Computed values

## B5PAs2Sb2 [Imm2]
PBEsol results
average volume per atom: 14.7 Å3/atom

## LiFeHfTiO6 [R3]
WC results
highest spin magnetic moment among all atomic sites: 3.913 μ_B

## CaLa2CBi [P4/mmm]
PBEsol results
heat of formation: -0.51 eV atom⁻¹

## Si3Ge2Sn [Cm], substitutional Ga on the Sn site (Ga_Sn) (next to 4 Ge), 1 in 6
HSE06 results
remark: doubtful: it includes the strain energy of another functional's geometry
ΔE_sub: -0.02 eV

## Cu3AsS4 [P-43m]
optB86b-vdW results
mean density of states in a window of roughly ±0.4 eV centred on EF: 0.375 states/eV per atom

## TlBr2I [P63/mmc]
HSE06+SOC results
calculated largest gap near EF: 2.459 eV
calculated gap between the highest occupied and lowest unoccupied levels: 2.459 eV

## Fe2ZrO5 [Cmcm]
DD-RSH-CAM results
calculated largest gap near EF: 5.199 eV
calculated gap between the highest occupied and lowest unoccupied levels: 5.199 eV
highest spin magnetic moment among all atomic sites: 4.306 μ_B

## BaAgSi [Immm], (100) surface, 8.9 Å film
HISS results
remark: doubtful
mean density of states in a window of roughly ±0.2 eV centred on EF: 0.529 states/eV per atom

## stannite Ag2ZnSnS4, substitutional Br on the S site (Br_S), 1 in 16
r2SCAN results
a-axis length: 5.523 Å
unit-cell parameter c: 12.25 Å
⟨d⟩ from the doped site to its 4 NNs: 2.812 Å
per-atom volume change ΔV/V0: 1.858 %

## Cu2HgIn2S5 [Cm], (010) surface, 7.9 Å film
HISS results
valence band maximum below the vacuum level: 6.11 eV

## In2Al3O8 [C2/m]
PBEsol results
mean density of states in a window of roughly ±0.4 eV centred on EF: 0.544 states/eV per atom

## In2GaAl3P6 [Pm], neutral P vacancy (next to 3 Al and 1 Ga), 24-atom cell, from the pure elements
MACE-MPA-0 (machine-learned potential) results
ΔEf: 3.49 eV

## RbScS2(11-20) surface [R-3m], 5.7 Å film
HSE06 results
E_vac − E_CBM: 2.08 eV

## FeCo4 [P-3m1]
PBEsol results
mean density of states in a window of roughly ±0.4 eV centred on EF: 1.224 states/eV per atom
spin polarization P close to the Fermi level: -26.30 %
highest spin magnetic moment among all atomic sites: 2.196 μ_B

## MgLaNO(100) surface [Pca21], 14.2 Å film
r²SCAN+D3(BJ)-ATM results
valence band maximum below the vacuum level: 3.48 eV

## Ir7Rh3(010) surface [C2/m], 7.6 Å film
r2SCAN results
mean density of states in a window of roughly ±0.2 eV centred on EF: 1.542 states/eV per atom